Calculated properties

compound & symmetry & method & density [g/cm³] & mean distance to the nearest neighbour [Å] & lattice constant a [Å] & mean distance from Ca to its 8 nearest neighbours [Å] & mean distance from Mg to its 8 nearest neighbours [Å] \\
\hline
Ca3MgF8 & Pm-3m & GGA-PBE & 3.140 & 2.281 & 5.392 & 2.363 & 2.254 \\